DFT results

## LaNO4 (I41/amd)
MACE-MPA-0 (machine-learned potential) results
bulk modulus: 90 GPa

## Hf2ZrTiN4Br4 (Fmm2), sheet, 1 layer
rev-vdW-DF2 results
remark: doubtful: it includes the strain energy of another functional's geometry
formation energy: -1.8 eV per atom

## Co3Ni2Si10 (C2/m)
DFT (LDA) results
shortest distance between two atoms: 2.262 Å

## Pb2ZrTiO6 (Amm2), (010) facet, t_film = 12.0 Å
DFT (LDA) results
remark: doubtful: it includes the strain energy of another functional's geometry
surface energy: 1.0 J/m²

## WMoSe4 (Pmmn), 2D sheet, 1 layer thick
PBE0@PBE results
ionization potential: 5.7 eV

## MgCdZnO3 (P3m1), neutral O vacancy (next to 1 Cd and 3 Mg), supercell size: 24 atoms
DFT-PBE results
mean outward shift of the defect site's first shell of neighbours: -0.029 Å
largest shift of a host atom: 0.354 Å

## TiMoN2 (P-6m2)
MACE-MPA-0 (machine-learned potential) results
elastic constant C44: 86.11 GPa

## Pt4SSe7, substitutional Fe impurity at the Pt site (site 1 of 3) in a sheet, sublattice concentration 1/8
DFT-PBE results
lattice constant a: 6.402 Å
lattice constant b: 7.402 Å
height between the outermost atoms: 2.698 Å
mean distance from the doped site to its 6 nearest neighbours: 2.431 Å
change in area per atom: -1.407 %

## ZrMoIr2Si2 (Pmn21), (100) facet, t_film = 5.7 Å
DFT-r2SCAN results
density of states within about 0.2 eV of the Fermi level: 0.658 states/eV per atom

## Al2NP (P3m1)
PET-OMAD-S (machine-learned potential) results
bulk modulus: 111 GPa

## Ti2Ni2In (P42/mnm), (100) facet, t_film = 10.3 Å
DFT-PBEsol results
work function: 3.9 eV

## MnTe, (110)-oriented slab, around 10 angstroms thick, outermost manganese swapped out for tin
DFT-PBEsol results
net magnetic moment: 1.2 μB per atom

## Ga3AlAs2P2 (P1), Cd substituting for Ga (site 3 of 3), 1 in 12
PET-OMat-S (machine-learned potential) results
substitution energy: 1.0 eV

## ZnO, (10-10) facet, t_film = 5.7 Å
PBE0@PBE results
electron affinity: 4.1 eV
experimental value: electron affinity = 4.6 eV (single crystal, (10-10) face, sputtered and annealed, extrapolated to time zero after annealing, ARUPS)

## β-WB, (001) facet, t_film = 9.3 Å
PET-MAD-S 1.6 (machine-learned potential) results
surface energy: 3.5 J/m²

## K2PtF6 (P-3m1), (10-10) facet, t_film = 15.3 Å
DFT-PBE results
ionization potential: 5.8 eV

## TiTaAl4 (Amm2), (010) facet, t_film = 7.8 Å
DFT-PBEsol results
density of states within about 0.2 eV of the Fermi level: 0.513 states/eV per atom

## BPS4 (I-4), substitutional Hg impurity at the B site, sublattice concentration 1/5
DFT-r2SCAN results
lattice constant a: 5.378 Å
lattice constant c: 8.390 Å
mean distance from the doped site to its 4 nearest neighbours: 2.475 Å
change in volume per atom: 6.085 %

## FeSi-type RuGe, (001) facet, t_film = 7.2 Å
DFT-PBEsol results
work function: 4.7 eV

## kyawthuite (BiSbO4), substitutional Pb impurity at the Bi site, 16.7% Pb-doped
DFT-r2SCAN results
calculated widest gap near the Fermi level: 2.250 eV
calculated gap between filled and empty levels: 0.398 eV

## SnBiSbTe4 (R3m)
DFT (LDA) results
volume: 32 Å³ per atom

## Cu3Sn (P63/mmc), neutral N interstitial defect, 24-atom supercell, Cu-rich conditions
PET-OMat-S (machine-learned potential) results
formation energy: 2.1 eV

## MnFeB8 (P2/m), (110) facet, t_film = 7.5 Å
SevenNet-0 (machine-learned potential) results
surface energy: 1.7 J/m²

## Si3CGe2 (P3m1), neutral Ge on the Si site (next to 3 C and 1 Ge), supercell size: 24 atoms
DFT-PBE results
density of states within about 0.4 eV of the Fermi level: 0.123 states/eV per atom

## MgSiN2 (R3m), (11-20) facet, t_film = 4.6 Å
PBE+D3(BJ) results
electron affinity: 3.8 eV

## NiAl3 (R-3m), (11-20) surface, 8.6 Å film
DFT-PBEsol results
calculated band gap: 0.0 eV
experimental value: bulk NiAl3 (Pnma): band gap = 0 eV (metallic, no gap)

## Ge2Si7C3 (Cm), substitutional As impurity at the Ge site (4-fold site), sublattice concentration 1/6
DFT-PBE results
substitution energy: 0.0 eV

## Al3InPAs2Sb (Amm2)
PET-OMat-S (machine-learned potential) results
formation energy: -0.1 eV per atom

## MoAlB MAB phase, (001) facet, t_film = 4.6 Å
WC results
work function: 4.4 eV

## TbYZr2Ru4Cu4 (P3m1)
PET-OMat-S (machine-learned potential) results
volume: 17 Å³ per atom

## HfZr2Ti3N6 (P3m1)
DFT-PBE results
density of states within about 0.4 eV of the Fermi level: 0.383 states/eV per atom

## fluorite-type CoSi2, (111) facet, t_film = 18.3 Å
DFT-PBE results
work function: 5.0 eV
experimental value: CoSi2 (Fm-3m): work function = 4.55 eV (polycrystal)